Simulation summary

We ran MACE-MPA-0 (machine-learned potential) on Bi_Te in HgZn3Se3Te [P3m1] (1 in every 4 substituted) and found that its substitution energy is 0.93 eV.